Task: estimate the rVV10 result for trigonal VScBr6 in P-31m, #162 (under uniaxial strain of -2% in the [1-100] direction).
Answer: N(E) within ~0.2 eV of EF 0.729 states/eV per atom, spin polarisation in the vicinity of the Fermi level 100 %, maximum site-projected spin moment 1.824 Bohr magnetons, E_strain 1.003 meV per atom and longitudinal stress in uniaxial tension (+) or compression (−) -0.555 GPa

Q: What does LDA+SOC give for W2MoSi6 in C2/m?
A: The N(E) within ~0.2 eV of EF is 0.085 states/eV per atom.

Task: estimate the PET-OMat-S (machine-learned potential) result for trigonal SnNbSe3Te in P3m1, #156 (remark: doubtful: it includes the strain energy of another functional's geometry).
Answer: formation energy per atom -0.34 eV/atom

Task: estimate the DFT-PBEsol result for CaTiCd4Sb4 in P2/m (-1.2% uniaxial strain along [010]).
Answer: lattice constant a 7.230 angstrom, b lattice parameter 4.663 angstrom, c-axis length 7.673 angstrom, crystal density 6.578 g/cm^3, average nearest-neighbour interatomic distance 2.888 angstrom and shortest Ca–X distance (X in the first shell) 3.153 angstrom